Q: What does time-dependent r²SCAN give for cubic LiRaCl3 [Pm-3m]?
A: The main EELS peak energy (TDDFT) is 23.7 eV.

Task: estimate the time-dependent LDA result for monoclinic KSCl5 [C2].
Answer: main EELS peak energy (TDDFT) 23.1 eV

Q: What does time-dependent LDA give for monoclinic MgH3SCl3 [Pm]?
A: The main EELS peak energy (TDDFT) is 20.7 eV.

Task: estimate the time-dependent LDA result for trigonal Li5S2Cl [P3m1].
Answer: main EELS peak energy (TDDFT) 17.0 eV